Calculated properties

r2SCAN run on cubic La2O3 (space group Ia-3), interstitial F (remark: the guest may have taken a host atom's site) finished: d_min(F–La), q = +1 = 2.50 angstrom